The Hf_{Zr}-Mg_{Zr} complex in monoclinic zirconia (charge -1, spin 1/2, about C1 symmetry, nucleus: Zr with 7 O at 2.03 to 2.25 Å, 2.2 Å from the atom with the most spin) was studied in DD-PBE0 on HSE06 geometries (remark: this charge is never the stable one), where its CQ(⁹¹Zr) equals 16.4 MHz and its site spin magnetisation (Voronoi-cell integration) equals -0.012 electrons.